Simulation summary

formula; system; method; remark; result
wurtzite GaN with 16.7% Sc on the cation sublattice; (0001) film at -3% biaxial strain, one quasi-random Ga40Sc8N48 cell; DFT-PBEsol; the same calculation in r2SCAN+rVV10 missed its lab check; "high-frequency relative permittivity ε∞ perpendicular to c 5.92; ε∞ parallel to c 6.25"
aluminum (110) surface, bare before adsorption, with 13.3 × 10¹⁴ I atoms/cm² adsorbed; 0.90 nm² cell; r²SCAN+rVV10; "a rebuilt layer, which a real surface needn't reach; this method missed its lab check on level shifts"; "Φ 3.95 eV; work-function difference, modified minus unmodified surface -0.23 eV"
elementary step *BOC(CH3)(CHC(CH3)(O)) → *acac + *B over Ir(111); acac: acetylacetonate; rev-vdW-DF2; -; "B–O distance in the transition state, breaking bond 2.11 angstrom; magnitude of the TS imaginary frequency with the slab atoms held fixed 95 cm⁻¹; net Bader charge of the adsorbate at the transition state 0.18 e; ZPE correction to the forward barrier -0.04 eV"
non-crystalline In-Ga oxide of metal composition In:Ga = 1:1; "In atom (bonded to 6 O; to 5 O without the defect; 3.12 Å from the defect) at interstitial H (charge -1; as H on metal; nearest metals Ga at 1.8 Å, In at 2.0 Å, In at 2.7 Å, In at 3.1 Å and In at 3.4 Å)"; HSE06 on r²SCAN geometries; "such values missed their lab check, which had only other elements; a learned potential made the glass; usually not the lowest form at this charge; includes a lasting rearrangement of the glass"; quadrupole coupling constant C_Q of ¹¹⁵In -243 MHz
Si(100)-(2×1), with one OH and one H on each dimer, and every OH on the same side of the row; "F atom (in C4F5; bonded to C; F-C 1.36 Å) of reacted hexafluorobutadiene (split into C4F5 (on Si) and F (on Si)), coverage 0.85 per nm²"; r²SCAN on r²SCAN+rVV10 geometries; other products may be lower; "F Bader charge (ground state) -0.67 e; Bader charge of F with the core hole (hole charge included) 0.04 e; increase in the adsorbate's Bader electron population with the core hole (an overestimate of the charge transfer) 0.14"
the reaction NH* → H* + N* on Al-terminated Al3Ta(110); -; RPBE//rev-vdW-DF2; -; intrinsic activation energy of the surface step, from the adsorbed reactant 1.71 eV
a-Al2O3 with F coverage of 7.2 nm⁻²; "In atom (in C2H6In; bonded to 2 C, and to 2 F of the surface) of reacted InMe3 (split into C2H6In (on F) and CH3 (on Al)), coverage 0.90 per nm²"; HSE06 ΔSCF on r²SCAN+rVV10 geometries; "not checked against measurements; one small patch, and a learned potential made the glass; the surface is metastable, as it has a lower form; other products may be lower"; In 3d5/2 binding energy shift relative to In bonded to 3 C in gas-phase trimethylindium 1.96 eV
gaseous ZnF(OH); name: fluoro(hydroxo)zinc; r²SCAN-D4//ωB97X-D3(BJ); not checked against measurements; "vertical IP 11.25 eV; adiabatic IP 11.22 eV; VEA 0.22 eV; adiabatic electron affinity (AEA) 0.61 eV; negative-ion vertical detachment energy 2.02 eV"